First-principles data

Cs<sub>8</sub>F<sub>48</sub>H<sub>8</sub>Hg<sub>7</sub>Ni (Cm) was studied in DFT (r2SCAN), where its incompressibility equals 16 GPa.
cubic strontium titanate (Pm-3m) was studied in r²SCAN+rVV10, where its incompressibility equals 194 GPa. In the lab, it shows a bulk modulus of 174.1 GPa (perovskite, cubic, 298 K, adiabatic, from single-crystal elastic constants, ultrasonic pulse).
Within DFT (r2SCAN), B<sub>3</sub>LaNiO<sub>7</sub> (Cmme) is found to have an incompressibility of 208 GPa.
HfAg (P4/nmm) was studied in DFT (r2SCAN), where its incompressibility equals 127 GPa.
Within DFT (r2SCAN), Ag2MgSiTe4 (I-42m) is found to have an incompressibility of 44 GPa.
Within r²SCAN+rVV10, Y2CuGe (Amm2) is found to have an incompressibility of 80 GPa.
Within DFT (r2SCAN), AlBCaO<sub>4</sub> (Ccc2) is found to have an incompressibility of 94 GPa.
Within r²SCAN+rVV10, In<sub>2</sub>Mg<sub>2</sub>S<sub>5</sub> (P3m1) is found to have an incompressibility of 54 GPa.
Ir<sub>2</sub>Y<sub>5</sub> (C2/c) was studied in DFT (r2SCAN), where its incompressibility equals 71 GPa.
Ni<sub>5</sub>PSi (P4/mmm) was studied in DFT (r2SCAN), where its incompressibility equals 224 GPa.
Cu<sub>4</sub>GePt<sub>5</sub> (P4/m) was studied in DFT (r2SCAN), where its incompressibility equals 214 GPa.
Within DFT (r2SCAN), arsenopyrite-type cobalt diantimonide is found to have an incompressibility of 107 GPa.
Within r²SCAN+rVV10, CdHg<sub>2</sub>Mg<sub>2</sub>Se<sub>5</sub> (I-4m2) is found to have an incompressibility of 52 GPa.
Within DFT (r2SCAN), PdTa<sub>4</sub> (P4/nmm) is found to have an incompressibility of 207 GPa.
Within r²SCAN+rVV10, orthorhombic germanium disulfide (Fdd2) is found to have an incompressibility of 23 GPa. As measured, GeS2 (amorphous) has a bulk modulus of 13.5 GPa.
Mg<sub>8</sub>Sn (I4/mmm) was studied in DFT (r2SCAN), where its incompressibility equals 42 GPa.